Calculated properties

HSE06 on r2SCAN geometries run on amorphous In-Zn mixed oxide with a molar In-to-Zn ratio of 1:5, Zn atom (bonded to 4 O at 1.93 to 2.00 Å) (the higher in coupling of 2 such), defect-free, quenched sample 2 (remark: such values missed their lab check; a learned potential made the glass) finished: ⁶⁷Zn quadrupole coupling constant (C_Q) = 15.4 MHz
LAK on r2SCAN geometries run on amorphous form of InGaZnO₄, Zn atom (bonded to 5 O; 3.93 Å from the defect) at an O vacancy holding two H (charge +2; as one H on metal and a hydroxyl; the missing O was bonded to 1 In and 2 Ga; nearest metals Ga at 1.9 Å, Ga at 2.1 Å, In at 2.3 Å, Zn at 2.9 Å and Zn at 3.1 Å) (remark: such values missed their lab check; a learned potential made the glass; includes a lasting rearrangement of the glass) finished: ⁶⁷Zn quadrupole coupling constant (C_Q) = 19.1 MHz